DFT results

trigonal Cd6Se5Te (P3m1, trigonal)
functional: PET-OMat-S (machine-learned potential)
volume: 30.9 A^3/atom

orthorhombic BrF3 (bromine trifluoride) (Cmc2_1, orthorhombic), ε_[001] = +2%, uniaxial
functional: r2SCAN+D3(BJ)
crystal density: 3.766 g/cm^3
largest Br–ligand distance in the first coordination shell: 1.804 Å

cubic tin iron hydride Sn2FeH6 (Fm-3m, cubic)
functional: r2SCAN
calculated energy band gap: 0.30 eV

hexagonal La2Ru6SiGe3 (P-6m2, hexagonal), -3.6% biaxial strain parallel to (0001)
functional: PBEsol
DOS within ~0.4 eV of EF: 0.925 states/eV per atom
average in-plane stress (σxx + σyy)/2 (tensile > 0): -10.48 GPa

monoclinic Bi4AsO4Br (C2/m, monoclinic), at 2 GPa
functional: PBEsol0
calculated direct gap Eg,dir: 1.297 eV

Li3PS2Se2 (Fmm2), -4.5% uniaxial strain along [001], other dimensions held
functional: rSCAN
effective mass of electrons: 0.57 m_e

rhombohedral cobalt palladium silicide Co3PdSi4 (R3, rhombohedral), -1% biaxial strain parallel to (10-10)
functional: WC
volume: 11.3 A^3/atom

tetragonal lithium titanium tungsten oxide Li2TiWO6 (P4/m, tetragonal)
functional: r2SCAN+rVV10
calculated direct gap Eg,dir: 2.315 eV

LiInO2 (P4/nmm)
functional: r2SCAN+D3(BJ)
effective mass of electrons: 0.45 m_e

tetragonal LiAlBr4 (lithium tetrabromoaluminate) (P-4m2, tetragonal)
functional: PBE+D3
lowest q = 0 optical phonon frequency ν_opt (minus sign if imaginary): 26.64 1/cm

trigonal Zn4GeSiO8 (P3m1, trigonal)
functional: rigid-ion Morse (force field)
Hill-averaged shear modulus GH: 36.59 GPa
Young's modulus (Voigt–Reuss–Hill average): 99.28 GPa
C11: 139.8 GPa
C12: 99.02 GPa
C13: 65.95 GPa
C33: 338.9 GPa

ZrSe2 (I41/amd)
functional: SevenNet-0 (machine-learned potential)
remark: doubtful: it includes the strain energy of another functional's geometry
formation energy per atom: -1.18 eV/atom